First-principles data

1. loss of H⁺ and 2 H2O from [VO(O2)(OH)(H2O)3] to form [VO(O2)(OH)2]⁻ in water, ligand, in any protonation state: peroxide: ωB97M-V/SMD//B3LYP-D4 with no outer waters and a literature proton hydration energy (remark: this method missed its lab check; the method's mean absolute error on like measurements is 4.1 log units) dissociation constant (pKa, 25 °C) -7.5, standard Gibbs energy of reaction (Δ_rG°) at 25 °C -42.9 kJ mol⁻¹
2. formation of neutral [In(C6H5O7)(H2O)3] plus H2O and H⁺ from the [In(C6H6O7)(H2O)4]⁺ cation in water, ligand, in any protonation state: citrate: ωB97M-V/C-PCM//B3LYP-D4 with no outer waters and a literature proton hydration energy (remark: the same calculation in ωB97M-V/SMD missed its lab check) dissociation constant (pKa, 25 °C) -4.3
3. reaction [MoCl(OH)3(H2O)2](aq) ⇌ [MoCl(OH)4(H2O)]⁻(aq) + H⁺(aq): ωB97M-V/SMD//B3LYP-D4 with no outer waters and a literature proton hydration energy (remark: this method missed its lab check; the method's mean absolute error on like measurements is 4.1 log units) dissociation constant (pKa, 25 °C) 5.1, standard Gibbs energy of reaction (Δ_rG°) at 25 °C 29.3 kJ mol⁻¹
4. ionization equilibrium [NbO(O2)(OH)2(H2O)2]⁻ ⇌ H⁺ + [NbO(O2)(OH)3(H2O)]²⁻ in water, ligand, in any protonation state: peroxide: ωB97M-V/C-PCM//B3LYP-D4 with no outer waters and a literature proton hydration energy (remark: the same calculation in ωB97M-V/SMD missed its lab check) dissociation constant (pKa, 25 °C) 15.0
5. ionization equilibrium [TeO(HO2)(OH)4]⁻ ⇌ H⁺ + [TeO2(HO2)(OH)3]²⁻ in water, ligand, in any protonation state: peroxide: DLPNO-CCSD(T)/CBS//B3LYP-D4 plus ωB97M-V/SMD solvation with no outer waters and a literature proton hydration energy (remark: the same calculation in ωB97M-V/SMD missed its lab check; the method's mean absolute error on like measurements is 4.4 log units) dissociation constant (pKa, 25 °C) 12.4
6. the aqueous equilibrium [SiF(OH)4]⁻ ⇌ [SiO2F(OH)]²⁻ + H2O + H⁺: ωB97M-V/SMD//B3LYP-D4 with no outer waters and a literature proton hydration energy (remark: this method missed its lab check; the method's mean absolute error on like measurements is 4.1 log units) dissociation constant (pKa, 25 °C) 21.1, standard Gibbs energy of reaction (Δ_rG°) at 25 °C 120.6 kJ mol⁻¹
7. the aqueous equilibrium [Al(C6H5O7)(H2O)3] ⇌ [Al(C6H5O7)(OH)(H2O)2]⁻ + H⁺, ligand, in any protonation state: citrate: ωB97M-V/SMD//B3LYP-D4 with 12 explicit outer waters (remark: this method missed its lab check; the method's mean absolute error on like measurements is 1.6 log units) dissociation constant (pKa, 25 °C) 5.4, standard Gibbs energy of reaction (Δ_rG°) at 25 °C 31.1 kJ mol⁻¹
8. ionization equilibrium [Ir(OH)5(H2O)]⁻ ⇌ H⁺ + [Ir(OH)6]²⁻ in water: r2SCAN-D4/SMD//B3LYP-D4 with 12 explicit outer waters (remark: the same calculation in ωB97M-V/SMD missed its lab check; the method's mean absolute error on like measurements is 2.6 log units) dissociation constant (pKa, 25 °C) 6.6
9. dissociation C6H5NO2 ⇌ C6H4NO2⁻ + H⁺ in water, ligand, in any protonation state: picolinate: r2SCAN-D4/SMD//B3LYP-D4 with no outer waters and a literature proton hydration energy (remark: the same calculation in ωB97M-V/SMD missed its lab check; the method's mean absolute error on like measurements is 3.4 log units) dissociation constant (pKa, 25 °C) 8.4
10. reaction [MoO2(H2PO4)2(H2O)2](aq) ⇌ [MoO2(H2PO4)2(OH)(H2O)]⁻(aq) + H⁺(aq), ligand, in any protonation state: phosphate: PBE0-D3(BJ)/SMD//B3LYP-D4 with 12 explicit outer waters (remark: the same calculation in ωB97M-V/SMD missed its lab check; the method's mean absolute error on like measurements is 2.2 log units) dissociation constant (pKa, 25 °C) -0.4
11. reaction [MoO2(C4H5O6)(OH)(H2O)](aq) ⇌ [MoO2(C4H4O6)(OH)(H2O)]⁻(aq) + H⁺(aq), ligand, in any protonation state: L-tartrate: ωB97M-V/SMD//B3LYP-D4 with no outer waters and a literature proton hydration energy (remark: this method missed its lab check; the method's mean absolute error on like measurements is 4.1 log units) dissociation constant (pKa, 25 °C) -3.0, standard Gibbs energy of reaction (Δ_rG°) at 25 °C -17.2 kJ mol⁻¹
12. dissociation H3NSO3 ⇌ H2NSO3⁻ + H⁺ in water, ligand, in any protonation state: sulfamate: ωB97M-V/SMD//B3LYP-D4 with 12 explicit outer waters plus a DLPNO-CCSD(T) correction found without them (remark: the method's mean absolute error on like measurements is 1.0 log units) dissociation constant (pKa, 25 °C) 1.5
13. dissociation H2SO3 ⇌ HSO3⁻ + H⁺ in water, ligand, in any protonation state: sulfite: ωB97M-V/SMD//B3LYP-D4 with 12 explicit outer waters (remark: the method's mean absolute error on like measurements is 1.1 log units) dissociation constant (pKa, 25 °C) -0.4, standard Gibbs energy of reaction (Δ_rG°) at 25 °C -2.2 kJ mol⁻¹
14. the aqueous equilibrium [CdCl(H2O)5]⁺ ⇌ [CdCl(OH)(H2O)3] + H2O + H⁺: ωB97M-V/C-PCM//B3LYP-D4 with no outer waters and a literature proton hydration energy (remark: the same calculation in ωB97M-V/SMD missed its lab check) dissociation constant (pKa, 25 °C) 9.2
15. the aqueous equilibrium [Fe(C2H3N3)(H2O)5]²⁺ ⇌ [Fe(C2H2N3)(H2O)5]⁺ + H⁺, ligand, in any protonation state: 1,2,4-triazole: LC-ωPBE-D3(BJ)/SMD//B3LYP-D4 with no outer waters and a literature proton hydration energy (remark: the same calculation in ωB97M-V/SMD missed its lab check; the method's mean absolute error on like measurements is 4.1 log units) dissociation constant (pKa, 25 °C) 10.2
16. loss of H⁺ from the monoanion C2HO4⁻ to form the dianion C2O4²⁻ in water, ligand, in any protonation state: oxalate: DLPNO-CCSD(T)/CBS//B3LYP-D4 plus ωB97M-V/SMD solvation with no outer waters and a literature proton hydration energy (remark: the same calculation in ωB97M-V/SMD missed its lab check; the method's mean absolute error on like measurements is 3.2 log units) dissociation constant (pKa, 25 °C) 10.3
17. the aqueous equilibrium [Mn(HO2)(H2O)5]⁺ ⇌ [Mn(HO2)(OH)(H2O)4] + H⁺, ligand, in any protonation state: peroxide: r2SCAN-D4/SMD//B3LYP-D4 with no outer waters and a literature proton hydration energy (remark: the same calculation in ωB97M-V/SMD missed its lab check; the method's mean absolute error on like measurements is 4.0 log units) dissociation constant (pKa, 25 °C) 12.8
18. deprotonation of [Ru(C6H5O2)(H2O)4]²⁺ in water to give [Ru(C6H4O2)(H2O)4]⁺ and H⁺, ligand, in any protonation state: catecholate: ωB97M-V/SMD//B3LYP-D4 with no outer waters and a literature proton hydration energy (remark: this method missed its lab check; the method's mean absolute error on like measurements is 4.1 log units) dissociation constant (pKa, 25 °C) -4.0, standard Gibbs energy of reaction (Δ_rG°) at 25 °C -22.7 kJ mol⁻¹
19. formation of neutral [MoO2(OH)2(H2O)] plus H2O and H⁺ from the [MoO2(OH)(H2O)3]⁺ cation in water: ωB97M-V/SMD//B3LYP-D4 with 12 explicit outer waters plus a DLPNO-CCSD(T) correction found without them (remark: the same calculation in ωB97M-V/SMD missed its lab check; the method's mean absolute error on like measurements is 1.9 log units) dissociation constant (pKa, 25 °C) 6.1
20. solution-phase ionization [MoOF5]⁻ + H2O ⇄ [MoOF5(OH)]²⁻ + H⁺ (solvent: water): ωB97M-V/SMD//B3LYP-D4 with 12 explicit outer waters (remark: this method missed its lab check; the method's mean absolute error on like measurements is 1.6 log units) dissociation constant (pKa, 25 °C) 8.8, standard Gibbs energy of reaction (Δ_rG°) at 25 °C 50.0 kJ mol⁻¹
21. dissociation C4H5NO2 ⇌ C4H4NO2⁻ + H⁺ in water, ligand, in any protonation state: succinimidate: ωB97M-V/SMD//B3LYP-D4 with 12 explicit outer waters (remark: the method's mean absolute error on like measurements is 1.1 log units; a structure keeps a stray imaginary mode) dissociation constant (pKa, 25 °C) 9.1, standard Gibbs energy of reaction (Δ_rG°) at 25 °C 52.2 kJ mol⁻¹
22. aqueous dissociation ([Zn(C3H4N2)(H2O)5]^2+ = [Zn(C3H4N2)(OH)(H2O)3]^+ + H2O + H^+), ligand, in any protonation state: imidazole: ωB97M-V/C-PCM//B3LYP-D4 with no outer waters and a literature proton hydration energy (remark: the same calculation in ωB97M-V/SMD missed its lab check) dissociation constant (pKa, 25 °C) 4.9
23. aqueous dissociation ([Cu(C3H4N2)(H2O)5]^2+ = [Cu(C3H4N2)(OH)(H2O)3]^+ + H2O + H^+), ligand, in any protonation state: pyrazole: LC-ωPBE-D3(BJ)/SMD//B3LYP-D4 with no outer waters and a literature proton hydration energy (remark: the same calculation in ωB97M-V/SMD missed its lab check; the method's mean absolute error on like measurements is 4.1 log units) dissociation constant (pKa, 25 °C) 5.7
24. formation of neutral [Ag(C3H4N2)(OH)] plus H2O and H⁺ from the [Ag(C3H4N2)(H2O)2]⁺ cation in water, ligand, in any protonation state: imidazole: ωB97M-V/SMD//B3LYP-D4 with 12 explicit outer waters (remark: this method missed its lab check; the method's mean absolute error on like measurements is 1.6 log units) dissociation constant (pKa, 25 °C) 11.3, standard Gibbs energy of reaction (Δ_rG°) at 25 °C 64.3 kJ mol⁻¹